Formula	Space group	System	Functional	Remark	Result
Ag2CuBrCl2	Cmc2_1, no. 36	-	r2SCAN+rVV10 shifted to the HSE06 gap	-	computed absorption onset energy minus bandgap 0.14 eV; absorption threshold for vertical transitions at α = 10 μm⁻¹ 3.38 eV; direct optical absorption coefficient α at λ = 589 nm 0.00 per μm; limiting efficiency of a 0.5-micrometre-thick solar cell based on the direct absorption spectrum 12.3 %
Pt4Cu3Ge	I4/mmm, no. 139	-	DFT-r2SCAN	metallic, and in good metals electrons carry most of the heat	B/G ratio 3.40; speed of longitudinal sound waves 4.34 km s⁻¹; vt 1.99 km s⁻¹; Debye velocity 2.25 km s⁻¹; Debye temperature θD 279 K; theoretical minimum κL 0.81 W/m-K
CaCoFeF6	P4_2nm, no. 102	-	r2SCAN+U	-	Ca-site Vzz 2.64 ×10²¹ V/m²; electric field gradient asymmetry η at the calcium nucleus 0.32; magnitude of e²qQ/h at the Ca site 2.60 MHz; highest nuclear quadrupole resonance frequency of calcium 0.552 MHz; Co-site Vzz -9.49 ×10²¹ V/m²; electric field gradient asymmetry η at the cobalt nucleus 0.06
YAg5Al2	Immm	-	DFT-r2SCAN	-	average volume of yttrium atoms by Bader partitioning 17.2 Å^3; average volume of silver atoms by Bader partitioning 21.9 Å^3; average volume of aluminum atoms by Bader partitioning 12.5 Å^3
KLiTcCl6	P-31c, no. 163	-	r2SCAN+rVV10	-	compression modulus 18 GPa
ordered Sr0.5Ca0.5Pd2Sn	P-6m2, no. 187	-	DFT-r2SCAN	-	plasma frequency ωp 5.62 eV; square root of the mean-square Fermi velocity 7.42 ×10⁵ m/s; λ × ρ0 12.2 ×10⁻¹⁶ Ω m²; ωp,min 3.78 eV; highest plasma frequency ωp in any direction 6.35 eV; product of bulk resistivity and mean free path (ρ0λ) along the optimal axis 9.98 ×10⁻¹⁶ Ω m²
La2Pt6Si	P-3m1	-	DFT-r2SCAN	-	ε2^inter(0.5 eV) 58; ε2^inter(0.75 eV) 40; ε2^inter(1 eV) 23; ε2^inter(1.25 eV) 19; ε2^inter(1.5 eV) 22; ε2^inter(2 eV) 24
Fr2(O2)F6	P1, no. 1	-	DFT-r2SCAN	-	mean atomic volume 21.2 Å3/atom
Y2RuSn	P4/mmm, no. 123	Ru-99 Moessbauer spectrometry	DFT-r2SCAN	-	Ru Mössbauer shift δ (w.r.t. Ru metal) -0.04 mm/s; electric quadrupole interaction parameter eQV_zz for ruthenium 0.74 mm/s; Ru-site Vzz 9.52 ×10²¹ V/m²; electric field gradient asymmetry η at the ruthenium nucleus 0.00
Er2Co2Al	Immm, no. 71	-	DFT-r2SCAN	-	DOS at EF 0.72 per eV per atom
Hf8C4ON3	R-3m, no. 166	-	DFT-r2SCAN	-	2p-projected electron count per N site in the occupied bands 4.2; normalized first moment of the occupied N 2p projected density of states about EF -5.26 eV
Y5Fe2Te2	Cmcm, no. 63	-	r2SCAN+rVV10	-	5p-projected electron count per Te site in the occupied bands 4.5; normalized first moment of the occupied Te 5p projected density of states about EF -4.06 eV
MgW2O6	Pmn21	-	r2SCAN+U	-	mh* along b 1.3 m_e; hole mass parallel to the c-axis 2.2 m_e; hole effective mass along [100] 3.2 m_e
Y2AgAl3	Fmmm	-	DFT-r2SCAN	-	optical dielectric constant (real part, 633 nm) -2.6; ε2 at 633 nm 12
LiBaBiSe3	P2_1/m, no. 11	-	r2SCAN+rVV10	-	energy above the ground-state hull 18 meV per atom; cohesive energy (E_coh) 3.76 eV atom⁻¹; D_calc 5.76 g/cm³; E_form (SOC) -1.291 eV atom⁻¹
SrLa5Se6	C2/m, no. 12	-	r2SCAN+rVV10	-	44 component of the elastic stiffness tensor in Voigt notation 59.2 GPa; 55 component of the elastic stiffness tensor in Voigt notation 58.7 GPa; 66 component of the elastic stiffness tensor in Voigt notation 39.4 GPa; 15 component of the elastic stiffness tensor in Voigt notation -27.6 GPa; 25 component of the elastic stiffness tensor in Voigt notation 28.0 GPa; 35 component of the elastic stiffness tensor in Voigt notation 0.1 GPa
CsTlHgS2	P2/c, no. 13	-	r2SCAN+rVV10 shifted to the HSE06 gap	-	static index of refraction (electronic only) 2.46; electronic part of the relative permittivity (εel) 6.03; refractive index at 589 nm 2.72; Δn (long-wavelength limit) 0.234; optical birefringence at 589 nm 0.287; absorption threshold for vertical transitions at α = 1 μm⁻¹ 2.38 eV
Al2TiBr8	C2/c, no. 15	-	r2SCAN+U+rVV10	-	compression modulus 12 GPa
GaSnI2Cl	Cmcm, no. 63	-	DFT-HSE06	-	computed bandgap energy 2.34 eV
Mg6Pt5Ga	Immm, no. 71	-	DFT-r2SCAN	-	optical dielectric constant (real part, 633 nm) -11; ε2 at 633 nm 15
Yb2RuB6	Pbam, no. 55	-	DFT-r2SCAN	-	Ru-site Vzz -3.48 ×10²¹ V/m²; electric field gradient asymmetry η at the ruthenium nucleus 0.23; magnitude of e²qQ/h at the Ru site 38.7 MHz; highest nuclear quadrupole resonance frequency of ruthenium 11.5 MHz
V2O3F3	P1, no. 1	-	DFT-HSE06	-	computed Eg (direct) 3.02 eV
CsLiMnSe2	I-4m2, no. 119	-	DFT-HSE06	-	computed bandgap energy 3.22 eV
Sr2CaRuO6	P2_1/c, no. 14	-	DFT-r2SCAN	-	enthalpy of formation -2.41 eV atom⁻¹